{"compound": "amorphous InGaZnO4", "system": "O atom (bonded to 1 In, 1 Ga and 2 Zn; to 1 In, 1 Ga and 1 Zn without the defect; 2.62 Å from the defect) at interstitial H (charge -1; as H on metal; nearest metals Ga at 1.5 Å, Zn at 2.3 Å, Ga at 2.5 Å, Ga at 2.9 Å and Zn at 3.0 Å)", "method": "HSE06 on r2SCAN geometries", "remark": "such values missed their lab check; a learned potential made the glass; the structure isn't a minimum in HSE06; usually not the lowest form at this charge", "¹⁷O C_Q [MHz]": 2.00}